Computed values

PBEsol ΔSCF on r²SCAN+rVV10 geometries gives a C atom (in CHCl2HfO2; bonded to H and 2 O) of the adsorbed product of the step O-HfCl3* + HCOOH → O-HfCl2(O2CH)* + HCl (earlier: HfCl4 binds at O-H and loses Cl as HCl) on OH-terminated α-cristobalite SiO$_{2}$(101) bearing 4.9 single Si–OH groups per square nanometer (surface coverage 0.61 nm⁻²) (remark: not checked against measurements; the product may have lower forms; less sure, as electrons probably drifted into a level that the hole pulls down) a core-level C 1s binding-energy shift (relative to C bonded to H and 2 O in gaseous HCOOH) of -0.72 eV.